Simulation summary

When the band of the O-H stretch of hydrogen-bonded OH bonded to Si (one mode per cell) at the reacting site before the step O-HfCl3* + MeOH → O-HfCl2(OMe)* + HCl (earlier: HfCl4 binds at O-H and loses Cl as HCl) on α-cristobalite SiO2(101) with 4.9 single silanols per nm² (1.6 nm² cell) is calculated with r2SCAN+rVV10 (remark: not checked against measurements), the per-cell infrared absorption intensity for light polarized normal to the surface is 110 km/mol.